First-principles data

| crystal | space group | case | theory | remark | result |
|---|---|---|---|---|---|
| ScCo2C | P6222 | under 5 GPa | PBEsol | - | density of states within about 0.4 eV of the Fermi level 0.843 states/eV per atom |
| Pd4CoCu3O8 | R-3m | - | BEEF-vdW | - | density of states within about 0.4 eV of the Fermi level 0.681 states/eV per atom; spin polarisation near the Fermi level -6.52 %; largest spin moment on one atom 0.337 μB |
| Hf3TiBi2As2 | P-6m2 | - | r2SCAN+SOC | - | density of states within about 0.4 eV of the Fermi level 0.345 states/eV per atom |
| Ti5SnSi2 | I4/mcm | - | PBEsol | - | density of states within about 0.4 eV of the Fermi level 1.120 states/eV per atom |
| HoSe | I4/mmm | +3% uniaxial strain along [100], other dimensions held | PBEsol | doubtful | density of states within about 0.4 eV of the Fermi level 2.784 states/eV per atom; energy relative to the unstrained cell -15.21 meV/atom |
| ordered MnCo2Sn0.75Si0.25 | R-3m | - | PBEsol | - | density of states within about 0.4 eV of the Fermi level 0.426 states/eV per atom; largest spin moment on one atom 3.160 μB |
| ordered La4PtSeTe0.5S1.5 | C2/m | - | HISS | - | density of states within about 0.4 eV of the Fermi level 0.498 states/eV per atom |
| Ti3NbAlCo | Amm2 | - | PBEsol | - | density of states within about 0.4 eV of the Fermi level 1.036 states/eV per atom; spin polarisation near the Fermi level 0.69 %; largest spin moment on one atom 0.706 μB |
| PtNi7B4 | Cmm2 | - | r2SCAN+rVV10 | - | density of states within about 0.4 eV of the Fermi level 0.608 states/eV per atom |
| ordered ZrHf1.25Ti0.75V | I4mm | - | TM | - | density of states within about 0.4 eV of the Fermi level 1.655 states/eV per atom |
| Co4CuSe8 | F-43m | - | r2SCAN | - | density of states within about 0.4 eV of the Fermi level 0.506 states/eV per atom |
| TiNiAl4 | I212121 | - | HSE06 | - | density of states within about 0.4 eV of the Fermi level 0.368 states/eV per atom |
| Nb4O5 | P42/nmc | +1.2% biaxial strain parallel to (100) | PBEsol | - | density of states within about 0.4 eV of the Fermi level 0.334 states/eV per atom; energy relative to the unstrained cell 4.014 meV/atom; mean in-plane stress, positive in tension 4.756 GPa |
| NbSn2 | Fddd | -0.8% biaxial strain in the (001) plane | PBEsol | - | density of states within about 0.4 eV of the Fermi level 0.527 states/eV per atom; energy relative to the unstrained cell 2.135 meV/atom; mean in-plane stress, positive in tension -1.823 GPa |
| ordered WTaS2.5Te1.5 | P3m1 | - | rev-vdW-DF2 | - | density of states within about 0.4 eV of the Fermi level 0.498 states/eV per atom |
| AgAuCu4 | C2/m | -1.5% uniaxial strain along [010] | optB86b-vdW | - | density of states within about 0.4 eV of the Fermi level 0.280 states/eV per atom |